DFT results

We ran PBEsol+DMFT at 600 K, paramagnetic on cubic perovskite SrCrO3 (double counting: following, bands: pbesol, kelvin: 600) and found that its DMFT spectral gap in the paramagnetic state is 0.0 eV, its mass enhancement m*/m from DFT+DMFT is 3.14, its Sommerfeld coefficient γ per formula unit from DMFT is 25.2 mJ/(mol K²), its long-lived local magnetic moment (DMFT) is 1.66 μ_B and its instantaneous on-site magnetic moment m_inst (DMFT) is 2.26 μ_B.
When Fe7Al8 in Cmmm (double counting: fixed, bands: pbesol, kelvin: 600) is calculated with PBEsol+DMFT at 600 K with a fixed double counting, paramagnetic, the DMFT spectral gap in the paramagnetic state is 0.0 eV, the mass enhancement m*/m from DFT+DMFT is 2.19, the Sommerfeld coefficient γ per formula unit from DMFT is 120.5 mJ/(mol K²), the largest PM-state long-lived site magnetic moment along one axis calculated with DMFT is 1.00 μ_B and the largest instantaneous local magnetic moment along one axis from DMFT is 1.92 μ_B.